DFT results

Within PET-OMAD-S (machine-learned potential), AlIn3P4 (space group P-43m) is found to have an energy of mixing ΔE_mix (reference states: InP and AlP, both in space group F-43m) of 8.503 meV atom⁻¹.
AlInP2 (space group P-4m2) was studied in WC (remark: doubtful: it includes the strain energy of another functional's geometry), where its energy of mixing ΔE_mix (reference states: InP and AlP, both in space group F-43m) equals 10.89 meV atom⁻¹.